Simulation summary

Calculations on vanadium at the Sb position in BiSbTe3 in P2/m (chemically ordered alloy) with r2SCAN+rVV10 yield a closest vanadium–tellurium distance, charge state 0 of 2.81 angstrom, an off-center displacement of V (charge state 0) of 0.16 angstrom, a closest vanadium–tellurium distance, charge state -1 of 2.85 angstrom and an off-center displacement of V (charge state -1) of 0.18 angstrom.